Calculated properties

[r2SCAN+rVV10] OH-terminated amorphous HfO2 (6.7 OH nm⁻²), reaction acetone → acetone* (bound by its C and its O), 1.19 nm² surface unit cell (remark: one patch of a glass that a learned potential made): Bader atomic charge of the Hf atom taking part in the reaction, at the transition state = 2.72 e, Bader atomic charge of the C atom taking part in the reaction, at the transition state = 0.97 e